At the r2SCAN+rVV10 level, C21H16FN [P-1] shows a shortest C–H distance of 1.08 Å, a shortest C–F distance of 1.36 Å, a closest C–C contact distance of 1.37 Å and a shortest C–N distance of 1.37 Å.